First-principles data

Formula  Case  Theory  r_Mo–C (bond cleaved in the reaction) [Å]  Mayer bond order (MBO) of the Mo–C bond cleaved during the reaction  r_H–N (bond cleaved in the reaction) [Å]  Mayer bond order (MBO) of the H–N bond cleaved during the reaction  Molybdenum–nitrogen distance for the bond that the reaction forms [Å]  MBO of the Mo–N bond that forms in the reaction
the transition state of the gas-phase protolysis MoCp2Cl2 + N2H4 → Mo(NH2NH)CpCl2 + CpH  triplet path, step 1 of 2  ωB97X-D3(BJ)  2.71  0.60  1.04  0.83  2.13  1.10